Calculated properties

| Crystal | Symmetry | Case | Theory | Remark | Result |
|---|---|---|---|---|---|
| Ba4Sr2Te3S3 | Cm | - | WC | - | calculated band gap 1.64 eV |
| Cu5W | No. 155 | in the unit cell of WPt5 | r2SCAN | doubtful: the cells may be in different spin or electronic states, so their differences needn't come from the stated change | density of states within about 0.2 eV of the Fermi level 0.592 states/eV per atom; Drude plasma energy (mean over directions) 2.849 eV; Drude plasma energy (in the basal plane) 2.891 eV; Drude plasma energy (along c) 2.763 eV; resistivity times mean free path, ρλ (mean over directions) 20.21 10⁻¹⁶ Ω m²; resistivity times mean free path, ρλ (in the basal plane) 19.37 10⁻¹⁶ Ω m² |
| CdMg4SSe4 | No. 44 | - | LDA | doubtful: it includes the strain energy of another functional's geometry | formation energy -1.13 eV per atom |
| MgSrO2 | No. 123 | - | r2SCAN | - | calculated smallest direct gap 2.697 eV |
| Cs2BaCd2O4 | C2/m | - | PBEsol | without LO-TO splitting | highest zone-center phonon 478 cm⁻¹ |
| Sr2SSe | No. 123 | -2.25% (110) biaxial strain | HSE06+BSE | - | refractive index at 589 nm with excitons 2.472 |
| NiCu2SiS4 | No. 121 | - | PBEsol | not the ground state | density of states within about 0.2 eV of the Fermi level 0.694 states/eV per atom; spin polarisation near the Fermi level -4.20 %; shear modulus (Hill average) 30.17 GPa; Young's modulus (Hill average) 81.87 GPa; elastic constant C11 118.1 GPa; elastic constant C12 84.59 GPa |
| AlGa4P4As | No. 119 | - | r2SCAN | - | hole mass (harmonic mean over directions) 0.254 m_e |
| Al3NiY3Ge2 | No. 189 | - | PBEsol | - | formation energy -0.80 eV per atom |
| Al3NAs2 | I-4m2 | +3% biaxial strain in the (001) plane | PBEsol | - | lowest optical phonon at the zone centre (negative if imaginary) 83.91 cm⁻¹; mean lattice thermal conductivity at 300 K 13.77 W/(m K); lattice thermal conductivity across the c axis at 300 K 15.91 W/(m K); mean lattice thermal conductivity at 300 K with a single isotope of each element 13.77 W/(m K) |
| Mg4CdSeTe4 | No. 139 | under 4 GPa | HSE06 | - | calculated band gap 0.80 eV |
| PdZr2Hf | No. 123 | - | r2SCAN | - | volume 20.5 Å³ per atom |